DFT results

| Crystal | Space group | Functional | Result |
|---|---|---|---|
| Sr2LaY | P4mm | r2SCAN | bare plasma frequency ωpl 1.60 eV; rms band velocity at the Fermi level 2.48 ×10⁵ m/s; figure of merit ρ0λ 51.2 ×10⁻¹⁶ Ω m²; ωp,min 0.70 eV; max. plasma freq. 1.89 eV; resistivity–mean free path product along the best axis 37.1 ×10⁻¹⁶ Ω m² |
| La5Co2Cu5 | C2/m | r2SCAN | bare plasma frequency ωpl 1.97 eV; rms band velocity at the Fermi level 1.99 ×10⁵ m/s; figure of merit ρ0λ 28.0 ×10⁻¹⁶ Ω m²; ωp,min 1.73 eV; max. plasma freq. 2.11 eV; resistivity–mean free path product along the best axis 25.2 ×10⁻¹⁶ Ω m² |
| ordered ScAs0.5P0.5 | P4/mmm | r2SCAN | bare plasma frequency ωpl 2.35 eV; rms band velocity at the Fermi level 6.37 ×10⁵ m/s; figure of merit ρ0λ 58.6 ×10⁻¹⁶ Ω m²; ωp,min 2.25 eV; max. plasma freq. 2.56 eV; resistivity–mean free path product along the best axis 50.6 ×10⁻¹⁶ Ω m² |
| Mg3AgGa | C2/m | r2SCAN | bare plasma frequency ωpl 5.94 eV; rms band velocity at the Fermi level 8.83 ×10⁵ m/s; figure of merit ρ0λ 13.3 ×10⁻¹⁶ Ω m²; ωp,min 5.43 eV; max. plasma freq. 6.55 eV; resistivity–mean free path product along the best axis 11.3 ×10⁻¹⁶ Ω m² |
| Y2PdZn3Al4 | P-4m2 | r2SCAN | bare plasma frequency ωpl 5.03 eV; rms band velocity at the Fermi level 6.68 ×10⁵ m/s; figure of merit ρ0λ 14.0 ×10⁻¹⁶ Ω m²; ωp,min 4.92 eV; max. plasma freq. 5.09 eV; resistivity–mean free path product along the best axis 13.7 ×10⁻¹⁶ Ω m² |
| Au6GaSn | R-3 | r2SCAN | bare plasma frequency ωpl 5.64 eV; rms band velocity at the Fermi level 10.2 ×10⁵ m/s; figure of merit ρ0λ 17.4 ×10⁻¹⁶ Ω m² |
| Ni3Pt | I4/mmm | r2SCAN | bare plasma frequency ωpl 5.83 eV; rms band velocity at the Fermi level 3.53 ×10⁵ m/s; figure of merit ρ0λ 6.61 ×10⁻¹⁶ Ω m²; ωp,min 5.64 eV; max. plasma freq. 5.92 eV; resistivity–mean free path product along the best axis 6.50 ×10⁻¹⁶ Ω m² |
| rock-salt ytterbium monoselenide | - | r2SCAN+rVV10 | bare plasma frequency ωpl 1.29 eV; rms band velocity at the Fermi level 1.92 ×10⁵ m/s; figure of merit ρ0λ 73.0 ×10⁻¹⁶ Ω m² |